Computed values

Task: estimate the TASK result for Be2Ge2P3Sb in C2.
Answer: computed E_g^dir 1.330 eV

Q: What does WC give for MgHg2ZnSe4 (magnesium mercury zinc selenide) in R3m (keeping the MgHg2ZnS4 lattice)?
A: The computed E_g^dir is 0.416 eV.

Task: estimate the HSE06+D3(BJ) result for C2H5Cl in P21/c (pressure: 1 GPa).
Answer: computed E_g^dir 7.322 eV

Task: estimate the PBEsol result for Na3YCl6 (sodium yttrium chloride) in R-3.
Answer: computed E_g^dir 5.383 eV